First-principles data

Calculations on a (110)-oriented tetragonal TaWMo2 surface (P4/mmm, tetragonal) (slab thickness = 9.0 Å) with HSE06 hybrid DFT yield a DOS within ~0.2 eV of EF of 0.594 states/eV per atom. Calculations on a (110)-oriented cubic In2Ge surface (Fm-3m, cubic) (slab thickness = 9.5 Å) with DFT (PBEsol) (remark: doubtful) yield a DOS within ~0.2 eV of EF of 0.550 states/eV per atom. Calculations on a (100)-oriented orthorhombic Fe3Al2B2 surface (Cmmm, orthorhombic) (slab thickness = 7.2 Å) with DFT (PBEsol) yield a DOS within ~0.2 eV of EF of 0.725 states/eV per atom, a spin polarization near the Fermi level of -26.92 % and a largest local magnetic moment (spin contribution) of 2.685 Bohr magnetons. With r2SCAN+SOC, we obtain for La5P4S (I4/mmm) a DOS within ~0.2 eV of EF of 0.215 states/eV per atom. With DFT-LDA, we obtain for hexagonal BaMg3 (P6_3/mmc, hexagonal) a DOS within ~0.2 eV of EF of 1.037 states/eV per atom. With r2SCAN meta-GGA, we obtain for the (100) surface of PtCu3 (I4/mmm) (3.7 Å film) a DOS within ~0.2 eV of EF of 0.461 states/eV per atom. With r2SCAN meta-GGA, we obtain for a (100)-oriented orthorhombic Hf2Zn2Ga surface (Cmmm, orthorhombic) (slab thickness = 10.5 Å) a DOS within ~0.2 eV of EF of 0.701 states/eV per atom. With HSE06 hybrid DFT, we obtain for the (10-11) surface of TiAg2 (P6/mmm) (11.1 Å film) a DOS within ~0.2 eV of EF of 0.609 states/eV per atom.